Simulation summary

gas-phase dissociative electron attachment e⁻ + CH3CF=CH2 → CH2=CF + CH3⁻, parent molecule: 2-fluoropropene by CCSD(T)//ωB97X-D3(BJ) (remark: not checked against measurements) => thermodynamic threshold energy at 0 K 4.46 eV
zinc-blende GaSb (F$\bar{4}$3m), B$_\text{Sb}$, q = -2, without phonon-carrier scattering by r²SCAN + T-matrix and Boltzmann transport (remark: this method missed its lab check on dopants that give free carriers; the defect's scattering is probably a little low) => defect density required to reduce the lattice thermal conductivity by 10% at room temperature 1.4e+19 per cm³, defect density required to reduce the lattice thermal conductivity by 50% at room temperature 1.9e+20 per cm³
borosilicate glass with an atomic ratio B:Si = 4:15 (modeled as Si$_{30}$B$_{8}$O$_{72}$), reaction Si-O + HF → Si-F + H-O of one molecule with one Si-O bond, attack on Si bonded to 4 O, cleaving one typical 1.61 Å bond to O that bridges 2 Si at 148° by r²SCAN+rVV10 (remark: not checked against measurements; the glass is a bond-switching model) => pre-reaction complex (PRC) formation energy from the free gas molecule and the empty glass host -0.44 eV
cubic Ca$_{3}$Ni$_{4}$Ga$_{4}$ (I$\bar{4}$3m), at the r2SCAN equilibrium geometry by r²SCAN + Boltzmann transport with a constant mean free path (remark: this method missed its lab check; the bands' parts of the mean Hall coefficient nearly cancel, so unequal scattering could change even its sign) => Hall carrier density at 295 K from the absolute value of the average Hall coefficient 1.71 ×10²² cm⁻³, Hall mobility per nanometre of carrier mean free path (T = 295 K) 1.58 cm² V⁻¹ s⁻¹
freestanding (001)-oriented monoclinic ZrO$_{2}$ (P21/c) thin film with a thickness of 4 cation layers, after adsorption of 2 H$_{2}$O per 27 Å² on each of the two surfaces by r²SCAN+rVV10 (remark: not checked against measurements) => mean bond length in cation plane 1 from each surface, averaged over both sides 2.148 Å, mean bond length in cation plane 2 from each surface, averaged over both sides 2.140 Å
V_O in amorphous In-Zn-O (In:Zn = 1:1 at. ratio), averaged over sites by DD-PBE0 + transition-state theory with r²SCAN prefactors (remark: a learned potential made the glass; not checked against measurements) => log10 of the vacancy hop rate (s⁻¹), lowest-barrier hop, charge state +2, 100 °C 4.7, log10 of the vacancy hop rate (s⁻¹), lowest-barrier hop, charge state +2, 250 °C 7.0, log10 of the vacancy hop rate (s⁻¹), lowest-barrier hop, charge state +2, 400 °C 8.3
an isolated pair of neutral Na and Ga atoms, lowest electronic state found, relative to the separate atoms by scalar-relativistic Hartree-Fock (remark: not checked against measurements) => interaction potential at an internuclear distance of 0.45 Å 929.7 eV, interaction potential at an internuclear distance of 0.5 Å 684.4 eV, interaction potential at an internuclear distance of 0.6 Å 397.3 eV, interaction potential at an internuclear distance of 0.7 Å 245.3 eV, interaction potential at an internuclear distance of 0.8 Å 149.4 eV, interaction potential at an internuclear distance of 0.9 Å 90.22 eV
amorphous InGaZnO4, O atom (bonded to 1 In, 1 Ga and 2 Zn; 3.08 Å from the defect) at an O vacancy holding one H (charge +1; as H on metal; the missing O was bonded to 1 Ga and 2 Zn; nearest metals Ga at 1.7 Å, Zn at 2.2 Å, Zn at 2.3 Å, Ga at 3.2 Å and Ga at 3.4 Å) by r²SCAN (remark: not checked against measurements; a learned potential made the glass; without the cell's charged background, about 0.2 eV higher per unit of positive charge; with the core hole its sign may differ) => ΔE$_{B}$(O 1s, initial state) with respect to the pristine-film O average -0.04 eV, initial-state chemical shift of the O 1s XPS binding energy from the same atom's defect-free value 0.18 eV
H-covered Si(001)-2×1, with one C atom just under the site, reaction H* + H* → H2(g) (recombinative desorption) at neighbouring atoms of two dimers in one row (Si-H and Si-H), 2.36 nm² cell by r²SCAN+rVV10 (remark: this method missed its lab check on barriers) => energy barrier 2.71 eV, E$_{a}$,rev (from adsorbed products) 0.39 eV
an adatom of F on free-standing monolayer 2H-MoS2 by dielectric-dependent range-separated hybrid r²SCAN (remark: such values missed their lab check) => ε(1+/0) − E$_{v}$ 1.09 eV, E$_{c}$ − ε(1+/0) 1.66 eV, position of the +1/0 defect transition level relative to E$_{vac}$ -5.56 eV, ε(0/1-) − E$_{v}$ 1.70 eV, E$_{c}$ − ε(0/1-) 1.05 eV, position of the 0/-1 defect transition level relative to E$_{vac}$ -4.96 eV
gaseous ZnEt(NEt2), name: (diethylamido)(ethyl)zinc by ωB97X-D3(BJ) => zero-point vibrational energy (ZPVE) 5.545 eV
β-Si3N4(0001) with 6.0 F and 6.0 NH per nm², reaction Si* + F* + CH4(g) → Si(CH3)* + HF(g) at a top Si atom (originally bonded to 3 N and 1 F), 1.50 nm² cell by RPBE//r²SCAN+rVV10 (remark: not checked against measurements) => reaction energy of the ligand's uptake 1.78 eV
half-reaction [VOF(H$_{2}$O)$_{4}$]⁺(aq) + H⁺(aq) + e⁻ → [VF(OH)(H$_{2}$O)$_{4}$]⁺(aq) by ωB97M-V/C-PCM//B3LYP-D4 with no outer waters (remark: the same calculation in ωB97M-V/SMD missed its lab check) => standard half-cell reduction potential versus SHE 0.65 V
a-InGaZnO (In:Ga:Zn = 5:1:3), In atom (bonded to 4 O; to 5 O without the defect; 2.58 Å from the defect) at an O vacancy (charge +2; the missing O was bonded to 4 In; nearest metals In at 2.1 Å, In at 2.4 Å, In at 2.5 Å, In at 2.6 Å and Zn at 3.7 Å) by r²SCAN (remark: such values missed their lab check, which had only other elements; a learned potential made the glass) => C_Q(¹¹⁵In) 328 MHz, η$_{Q}$ 0.38
NH-precovered Ir(111) (3.9 NH per nm²) with adsorbed N$_{2}$H$_{4}$, slab cell with a surface area of 1.03 nm² by optB88-vdW//rev-vdW-DF2 (remark: the same calculation in rev-vdW-DF2 missed its lab check on clean surfaces; the layer has a lower arrangement that the search missed; the search may have missed a lower arrangement of the layer) => E$_{ad}$ (negative = bound) -1.22 eV, adsorption energy relative to that on the clean surface (positive = destabilized) 0.43 eV
tetragonal BaTiO$_{3}$ (P4mm), Cu$_\text{Ti}$ by HSE06 (remark: the perfect host is probably unstable at 0 K; a further charge may be stable; this method missed its lab check) => highest stable charge state 0.00 e, lower end of the stable charge-state range -3 e
*H$_{2}$O → *OH + *H on the Al/Rh-terminated RhAl(110) facet by rev-vdW-DF2 => oxygen-hydrogen distance in the activated complex (bond being broken) 1.39 Å, ν$_{imag}$ of the transition state (magnitude, slab frozen) 992 1/cm, net Bader charge of the adsorbate at the transition state -0.49 e, ZPE(TS) − ZPE(reactant state) -0.18 eV
C (Fd-3m), O on C's site, charge +2, no free-carrier scattering, 1e20 defects/cm³ by r²SCAN + T-matrix and Boltzmann transport (remark: this method missed its lab check on dopants that give free carriers) => lattice thermal conductivity suppression (1 − κ$_{L}$/κ$_{L}$,0) at room temperature 67 %, additional thermal resistivity at room temperature 0.88 m K/kW
rutile-type TiO$_{2}$ with 2 substitutional La on the Ti sublattice and 2 interstitial H per 8-formula-unit cell, lowest arrangement found, stress-free, space group P-1, the ideal rutile cell's axes a ≤ b, single domain at 0 K and fixed strain by r²SCAN+rVV10 with PBEsol's Born charges and ε∞ (remark: this method missed its lab check; the rutile cell is probably only metastable; the rutile cell is partly reconstructed; functionals disagree over twofold along one direction; functionals disagree on whether it's polar; undoped rutile TiO2 comes out much too soft) => smallest principal component of the static permittivity tensor 18.2, intermediate principal component of the diagonalized static dielectric tensor 66.0, largest eigenvalue of the static dielectric tensor 129
the aqueous cleavage of the P-O bond of PH(O)(OCH2CH3)-OCH2CH3 by acid hydrolysis with H3O⁺, 3 further explicit waters, etchant at 1 mol/L, associative path by r²SCAN-D4/SMD//B3LYP-D4 (remark: this method missed its lab check; a lower path may exist; probably too high, as the hydronium must stay beside the bond) => effective activation Gibbs energy at 25 °C (maximum rise above the lowest preceding minimum, reactants included) 121.2 kJ/mol, lg(k/s⁻¹) per bond from Eyring theory at 25 °C and c(etchant) = 1 mol/L -8.4
CHOH* dissociation into CH* and OH* on Mo(111) by r²SCAN+rVV10//rev-vdW-DF2 (remark: the same calculation in rev-vdW-DF2 missed its lab check) => E$_{TS}$ − E$_{IS}$, with the adsorbed reactant as initial state 0.24 eV
delta-Pd$_{2}$Al$_{3}$ by PBEsol + Boltzmann transport (remark: the same calculation in r2SCAN missed its lab check) => ρ$_{ph}$ along the a axis at 373 K 7.40 micro-ohm cm, ρ$_{ph}$ along the c axis at 373 K 10.0 micro-ohm cm, direction-averaged phonon-limited resistivity at 373 K 8.10 micro-ohm cm
gaseous GeI2, name: diiodogermylene by B2GP-PLYP-D3(BJ)//ωB97X-D3(BJ) => IE_v 8.89 eV
MoF$_{3}$Cl + Cl channel of gas-phase MoF$_{3}$Cl$_{2}$ dissociation by CCSD(T)//ωB97X-D3(BJ) (remark: not checked against measurements; some of this molecule's thresholds have a large triples correction) => dissociation energy at 0 K 2.44 eV
CF$_{2}$ on unpassivated InP(110), molecularly adsorbed at 0.68 per nm² by ωB97M-V//r²SCAN+rVV10 (remark: the same calculation in r2SCAN+rVV10 missed its lab check; a bond of the surface opens) => energy of adsorption, negative when adsorption is favorable -1.11 eV
1T-NiTe$_{2}$, at the r2SCAN equilibrium geometry by PBEsol + Boltzmann transport with a constant mean free path (remark: not checked against measurements; without dispersion, so weakly bound layers or chains may lie too far apart) => transverse orbital magnetoresistance ratio averaged over three axes for field times mean free path of 100 T nm 1.9 %, transverse orbital magnetoresistance ratio averaged over three axes for field times mean free path of 1000 T nm 51 %, longitudinal orbital magnetoresistance Δρ/ρ at Bℓ = 100 T nm, averaged over three axes 1.1 %, longitudinal orbital magnetoresistance Δρ/ρ at Bℓ = 1000 T nm, averaged over three axes 28 %
the aqueous cleavage of the Ta-N bond of TaO(OH)2-NHTaO(OH)2 (a cluster model of the oxidised surface of a nitride of Ta) by HO2⁻ (keeping its O-O bond), 3 further explicit waters, etchant at 1 mol/L, a path on which the metal first binds the new group by r²SCAN-D4/SMD//B3LYP-D4 (remark: this method missed its lab check; a lower path may exist; the metal has fewer neighbors than in many solids, so may react far more easily than its film; the metal may hold too few waters; ωB97M-V's barriers on metals are below measured ones; forms with a further bridge, which can be much lower, were left out) => effective activation Gibbs energy at 25 °C (maximum rise above the lowest preceding minimum, reactants and off-path minima included) 55.8 kJ/mol, lg(k/s⁻¹) per bond from Eyring theory at 25 °C and c(etchant) = 1 mol/L 3.0
(2×1) Si(100) with H on every dimer atom, one each, etch step (*Si)SiCl3 → *SiCl + SiCl2(g) (SiCl2 leaving; once the site has reacted with 2 HCl), 1.18 nm² slab cell by transition-state theory on HSE06-D3(BJ)//r²SCAN+rVV10 (remark: r2SCAN+rVV10 missed its lab check on barriers; the products lie above the transition state) => lg(k/s⁻¹) for passage over the barrier at 25 °C -14.1, lg(k/s⁻¹) for passage over the barrier at 250 °C -2.2, lg(k/s⁻¹) for passage over the barrier at 600 °C 4.1
bare (0001) face of ruthenium, tetrakis(dimethylamido)hafnium adsorbed on a full inhibitor layer of trimethylamine (bound by NMe3 → C3H8N* + ½ H2; 3.2 per nm²), in-plane cell area 1.57 nm² by transition-state theory on r²SCAN+rVV10 (remark: not checked against measurements; with estimated vibrations) => molecular desorption activation energy from the local Arrhenius slope at 250 °C 0.71 eV, log10(A$_{des}$ / s⁻¹) for molecular desorption at 250 °C 19.1, base-10 logarithm of the rate constant for desorption of the intact molecule in s⁻¹ at 150 °C 10.7, base-10 logarithm of the rate constant for desorption of the intact molecule in s⁻¹ at 250 °C 12.3
a-InGaO (In:Ga = 2:1), In atom (bonded to 4 O; 2.48 Å from the defect) at an O vacancy holding two H (charge +2; as one H on metal and a hydroxyl; the missing O was bonded to 3 In and 1 Ga; nearest metals In at 2.1 Å, Ga at 2.1 Å, In at 2.4 Å, In at 2.6 Å and In at 3.3 Å) by HSE06 on r²SCAN geometries (remark: such values missed their lab check, which had only other elements; a learned potential made the glass) => C_Q(¹¹⁵In) -223 MHz
gas-phase electron–SF$_{5}$Cl collision process yielding the SF$_{5}$⁺ fragment ion, a neutral Cl atom and 2 free electrons by ωB97M-V//ωB97X-D3(BJ) (remark: not checked against measurements) => thermodynamic threshold energy at 0 K 12.11 eV
gaseous IrCp(NH3), name: ammine(cyclopentadienyl)iridium by r²SCAN-D4//ωB97X-D3(BJ) (remark: the singlet is spin-contaminated, so the true gap is probably about twice this) => singlet–triplet splitting ΔE$_{ST}$ (singlet minus triplet, no ZPE) 0.25 eV